Simulation summary

When Ge1 In6 S1 [P-6m2] (at p = 2 GPa) is calculated with DFT (PBE), the volume change is -6.405 %. We ran DFT (PBEsol) on CuPt-ordered In0.5Ga0.5Sb (at p = 4 GPa) and found that its volume change is -7.034 %.